Simulation summary

compound  system  functional  remark  result
α-cristobalite SiO<sub>2</sub>(101) with a single-silanol density of 4.9 nm⁻²  reaction O-Al(NMe2)2* + NH3 → O-Al(NH2)(NMe2)* + HNMe2 (co-reactant's ligand exchange; following O-H* + Al(NMe2)3 → O-Al(NMe2)2* + HNMe2; the grafted Al is bonded to one O and one OH of the surface), 1.63 nm² supercell  r2SCAN+rVV10  the saddle covers only a later part of the step  calculated thin-slab band gap including surface states at the transition state 3.70 eV
Si(111) with all other surface sites terminated by H  reaction Br* + H* → HBr(g) (recombinative desorption) at two neighbouring top atoms (Si-Br and Si-H), 1.15 nm² supercell  r2SCAN+rVV10  its k-points omit Γ, so the gap may be too wide; the saddle covers only part of the step  calculated thin-slab band gap including surface states at the transition state 0.30 eV
NH<sub>2</sub>/NH-terminated β-Si<sub>3</sub>N<sub>4</sub>(0001) (6.0 and 6.0 nm⁻², respectively)  reaction N-H* + SiMe2Cl2 → N-SiMe2Cl* + HCl (first ligand exchange), 1.50 nm² supercell  HSE06-D3(BJ)//r2SCAN+rVV10  -  calculated HOMO–LUMO gap of the thin slab before reaction (including surface states) 4.14 eV; vacuum-referenced highest occupied level of the unreacted slab -4.87 eV; lowest unoccupied orbital energy of the unreacted slab on the vacuum scale -0.73 eV